SrNi2Ge [No. 194], ion: Ni, by: vacancy, directions: 1 / r2SCAN (on a learned potential's structures, which DFT didn't relax again where its forces were small, with any size correction from that potential's own relaxations) / migration energy for vacancy-mediated Ni diffusion along the most favorable pathway: 0.79 eV